DFT results

According to r2SCAN, a complex of La incorporated on the Zr sublattice and an O vacancy in baddeleyite (ZrO2) (charge state -1, at the O site coordinated by 3 Zr at 2.05–2.16 Å) (remark: the vacancy's electrons may be shared out unevenly) has an average Bader charge of 2 O atoms 3.1 Å from the defect center of -1.33 e, an average Bader charge of 3 O atoms 3.3 Å from the defect center of -1.36 e, a Bader charge on a single O atom at 3.4 Å from the defect centre of -1.38 e, a Bader charge on a single O atom at 3.9 Å from the defect centre of -1.37 e, a Bader charge on a single Zr atom at 4.0 Å from the defect centre of 2.65 e and a Bader charge on a single O atom at 4.9 Å from the defect centre of -1.30 e.
At the r2SCAN on r2SCAN+rVV10 geometries level, a surface O atom (bonded to H and Si, and to In of the adsorbate; 0.1 Å above the adsorbate-free surface's top heavy atom) beside the adsorbed product of the step O-InMe2* → O-In(CH2)* + CH4 (earlier: InMe3 binds at O-H and loses Me as CH4) on α-cristobalite SiO2(101) with 4.9 single silanols per nm² (coverage 0.61 per nm²) (remark: the product may have lower forms) shows a ground-state partial charge on O from Bader analysis of -1.48 e and a Bader charge of O with the core hole (hole charge included) of -0.88 e.
According to r2SCAN, Br incorporated on the O sublattice in monoclinic HfO2 (space group P2_1/c, no. 14) (charge state -1, at the O site coordinated by 3 Hf at 2.04–2.14 Å) has an average Bader charge of 3 O atoms 2.9 Å from the defect center of -1.34 e, an O Bader charge averaged over 2 atoms of the type with the lower signed value among 2 types 3.0 Å from the defect center of -1.35 e, a Bader charge of one O atom 3.0 Å from the defect center (higher value of the 2 types at that distance) of -1.30 e, a Bader charge on a single Hf atom at 3.1 Å from the defect centre of 2.63 e, a Bader charge on a single O atom at 3.2 Å from the defect centre of -1.31 e and a Bader charge on a single Hf atom at 3.3 Å from the defect centre of 2.64 e.
According to r2SCAN on r2SCAN+rVV10 geometries, a surface O atom (bonded to O and 5 La; 3.5 Å below the adsorbate-free surface's top heavy atom) beside reacted F2 (split into 2 × F (on La)) on hydroxylated hexagonal La2O3(0001) (10.0 OH/nm²) (coverage 0.83 × 10¹⁴ cm⁻²) (remark: one of several forms of this termination; the surface is metastable, as it has a lower form; other products may be lower) has a ground-state partial charge on O from Bader analysis of -0.78 e.
According to r2SCAN on r2SCAN+rVV10 geometries, an O atom (in C11H10Co2O5; bonded to C; one of 5 alike) of the adsorbed product of the step CCTBA → CO* + C11H10Co2O5* (CCTBA dissociates at its Co-C bond) on bare α-Al2O3(0001) (coverage 0.73 per nm²) (remark: the product may have lower forms) has a ground-state partial charge on O from Bader analysis of -1.14 e and an initial-state ΔBE(O 1s) range across like atoms (max − min) of 0.32 eV.